trigonal AcLi2NaP2 (space group P-3m1), +1.6% strain applied along the [0001] axis by DFT (PBEsol) -> median ħω of optical transitions 3.441 eV, E(ε) − E(0) 1.192 meV atom⁻¹, stress along the uniaxial loading direction (positive for tension) 1.249 GPa
NaLi2MoO4 (space group P-42c) by DFT (r2SCAN) -> mean atomic volume 12 Å3/atom
MgHfPtZn (space group P42/mmc) by hybrid DFT (HSE06) (remark: without LO-TO splitting) -> highest Γ-point phonon frequency 279 cm-1
beta-HfBaP2O8 by DFT (PBEsol) (remark: without LO-TO splitting) -> highest Γ-point phonon frequency 1177 cm-1
W2S3Se (space group Cm), -1.2% biaxial strain in the (100) plane by SevenNet-0+D3(BJ) (machine-learned potential) -> E(ε) − E(0) 4.308 meV atom⁻¹, direction-averaged in-plane stress σ_ip (positive for tension) -3.263 GPa
MgGeBi2 (space group P4/mmm), on the lattice of MgSnBi2 by DFT (r2SCAN) -> mean distance to the closest neighbouring atom 3.344 angstrom, average nearest-neighbor distance at the 10-coordinate Ge site 3.356 angstrom
tetragonal NbHf3O8 (space group P-4m2), (001) biaxial strain, ε = -0.75% by rev-vdW-DF2 -> E(ε) − E(0) 2.062 meV atom⁻¹, direction-averaged in-plane stress σ_ip (positive for tension) -4.503 GPa
NaOH (space group R3m) by DFT (PBEsol) (remark: doubtful: the cell is unstable against strain in DFT) -> stiffness matrix element C11 34.77 GPa, stiffness matrix element C12 54.27 GPa, stiffness matrix element C13 15.29 GPa, stiffness matrix element C33 49.59 GPa, stiffness matrix element C44 24.16 GPa
tetragonal Ir4MnLu2As3 (space group P-4m2) by SevenNet-l3i5 (machine-learned potential) (remark: not the ground state; doubtful: it relaxed to a cell whose proportions differ from the given one's by over 8%; without LO-TO splitting) -> highest Γ-point phonon frequency 305 cm-1
monoclinic C5H4F2OS2 (space group C2/c) by DFT (LDA) (remark: doubtful) -> hole eff. mass (directional harmonic avg.) 3.566 m₀
monoclinic Ge2TeS3 (space group C2), -0.5% strain applied along the [010] axis by DFT (r2SCAN) -> threshold energy for strong absorption (10 per micrometer) 2.481 eV, reflectivity at 589 nm 25.95 %, real part of the complex refractive index at 589 nm 3.077, extinction coefficient κ (λ = 589 nm) 0.018, real part of the complex refractive index at 193 nm 1.979, extinction coefficient κ (λ = 193 nm) 1.551
trigonal barium zincate (space group P3121), (10-10) biaxial strain, ε = -2.4% by mBJ -> conduction-band effective mass 0.46 m₀
tetragonal Ga4AgCuNi6 (space group I4/mmm), (100) biaxial strain, ε = +2% by hybrid DFT (HSE06) -> theoretical energy band gap 0.0 eV
trigonal Bi2Ga2Au5Co (space group P3m1) by MACE-MPA-0 (machine-learned potential) -> stiffness matrix element C44 6.33 GPa, Poisson's ratio ν_H in the Hill approximation 0.458, longitudinal acoustic velocity (polycrystalline average) 2.415 km s⁻¹, isotropic aggregate V_S 0.671 km s⁻¹, Debye temperature derived from elastic moduli 81.87 K
monoclinic InAlB8P6Sb4 (space group Pm), +1% strain applied along the [010] axis by hybrid DFT (HSE06) -> theoretical energy band gap 0.8 eV
rhombohedral MgB2GeO6 (space group R-3) by MACE-MPA-0 (machine-learned potential) -> incompressibility 159 GPa